r²SCAN predicts that YNiAl3 (No. 62) has a shear modulus of 66.2 GPa, a Young's modulus of 163 GPa, a Poisson's ratio ν of 0.23, a density of 4.38 g/cm³, a B of 101 GPa and a universal elastic anisotropy (A_U) of 0.26.
r²SCAN predicts that AgMn(SeO4)2 (No. 2) has a shear modulus of 21.4 GPa, a Young's modulus of 54.1 GPa, a Poisson's ratio ν of 0.26, a density of 4.85 g/cm³, a B of 31.0 GPa and a universal elastic anisotropy (A_U) of 1.4.
r²SCAN gives ScNi4Al8 (I4/mmm) a shear modulus of 93.3 GPa, a Young's modulus of 229 GPa, a Poisson's ratio ν of 0.23, a density of 4.60 g/cm³, a B of 139 GPa and a universal elastic anisotropy (A_U) of 0.17.
r2SCAN+rVV10 gives Ba5PI5 (No. 12) a shear modulus of 11.4 GPa, a Young's modulus of 29.2 GPa, a Poisson's ratio ν of 0.28, a density of 4.70 g/cm³, a B of 22.3 GPa and a universal elastic anisotropy (A_U) of 4.0.
r2SCAN+U gives SmMn(SeO3)2Cl (No. 2) a shear modulus of 25.3 GPa, a Young's modulus of 64.8 GPa, a Poisson's ratio ν of 0.28, a density of 4.71 g/cm³, a B of 47.5 GPa and a universal elastic anisotropy (A_U) of 0.56.
r²SCAN gives SmCoAsO (No. 129) a shear modulus of 55.7 GPa, a Young's modulus of 142 GPa, a Poisson's ratio ν of 0.28, a density of 7.78 g/cm³, a B of 104 GPa and a universal elastic anisotropy (A_U) of 0.47.
r²SCAN gives Nb4VGe3 (I4/mcm) a shear modulus of 107 GPa, a Young's modulus of 270 GPa, a Poisson's ratio ν of 0.26, a density of 8.29 g/cm³, a B of 184 GPa and a universal elastic anisotropy (A_U) of 0.15.
r²SCAN predicts that Cu3PSe4 (No. 121) has a shear modulus of 30.2 GPa, a Young's modulus of 79.6 GPa, a Poisson's ratio ν of 0.32, a density of 5.46 g/cm³, a B of 72.3 GPa and a universal elastic anisotropy (A_U) of 0.84.
r²SCAN predicts that TiPd6Sb (No. 123) has a shear modulus of 65.2 GPa, a Young's modulus of 174 GPa, a Poisson's ratio ν of 0.34, a density of 10.8 g/cm³, a B of 177 GPa and a universal elastic anisotropy (A_U) of 0.47.
r2SCAN+rVV10 gives Y3SbTe2 (No. 164) a shear modulus of 34.0 GPa, a Young's modulus of 87.1 GPa, a Poisson's ratio ν of 0.28, a density of 6.11 g/cm³, a B of 66.8 GPa and a universal elastic anisotropy (A_U) of 2.7.
r²SCAN gives BiMg2AlO6 (No. 146) a shear modulus of 98.9 GPa, a Young's modulus of 249 GPa, a Poisson's ratio ν of 0.26, a density of 5.97 g/cm³, a B of 172 GPa and a universal elastic anisotropy (A_U) of 0.13.
r²SCAN gives Ca2BN2 (No. 139) a shear modulus of 13.7 GPa, a Young's modulus of 38.3 GPa, a Poisson's ratio ν of 0.40, a density of 2.18 g/cm³, a B of 61.0 GPa and a universal elastic anisotropy (A_U) of 25.